DFT results

reaction Ru(C2H5)Cp(CO)2* → Ru(C2H5)(CO)2* + (Cp)* on Ru(0001) precovered with 7.5 NH per nm², 1.59 nm² surface supercell by rev-vdW-DF2 (remark: the layer has a lower arrangement that the search missed) -> zero-point correction to the forward barrier -0.17 eV
Si DB backed by three O atoms near the Si0.75Ge0.25(110)/SiO2 interface, Si0.75Ge0.25 strained to Si, 4.3 Å into the amorphous SiO2 from interface 2, total charge 0, reaction: Si-H + NH3 → Si-NH2 + H2 by r²SCAN (remark: one path at one site in one model; an end point may not be fully relaxed; may include a change elsewhere in the stack; more than one step, with one saddle converged; the path dips below its start; the path dips below its end; the reactants have a lower arrangement; only H's modes are counted; not checked against measurements) -> zero-point correction to the forward barrier (with hydrogen) -0.175 eV, zero-point correction to the forward barrier (with deuterium) -0.124 eV, zero-point correction to the reverse barrier (with hydrogen) -0.027 eV, zero-point correction to the reverse barrier (with deuterium) -0.019 eV, zero-point correction to the reaction energy (with hydrogen) -0.147 eV, zero-point correction to the reaction energy (with deuterium) -0.104 eV
V_N near the HfO2/GaN(0001) interface, 6.2 Å into the GaN from interface 2, the N face, (000-1), of GaN against HfO2, total charge +2, reaction: H in the N vacancy → the vacancy + H on a nearby anion by r²SCAN (remark: one path at one site in one model; an end point may not be fully relaxed; a higher saddle may be missing; the products have a lower arrangement; only H's modes are counted; not checked against measurements) -> zero-point correction to the forward barrier (with hydrogen) -0.004 eV, zero-point correction to the forward barrier (with deuterium) -0.003 eV, zero-point correction to the reverse barrier (with hydrogen) -0.174 eV, zero-point correction to the reverse barrier (with deuterium) -0.123 eV, zero-point correction to the reaction energy (with hydrogen) 0.170 eV, zero-point correction to the reaction energy (with deuterium) 0.120 eV
regular germanium-germanium bond near the interface of GeO2 on Ge(001), 1.1 Å into the Ge from interface 1, total charge 0, reaction: Ge-Ge + HCl → Ge-Cl + H-Ge by r²SCAN (remark: one path at one site in one model; may include a change elsewhere in the stack; an end point may not be fully relaxed; the path dips below its end; only H's modes are counted; not checked against measurements) -> zero-point correction to the forward barrier (with hydrogen) -0.097 eV, zero-point correction to the forward barrier (with deuterium) -0.068 eV, zero-point correction to the reverse barrier (with hydrogen) -0.081 eV, zero-point correction to the reverse barrier (with deuterium) -0.057 eV, zero-point correction to the reaction energy (with hydrogen) -0.016 eV, zero-point correction to the reaction energy (with deuterium) -0.011 eV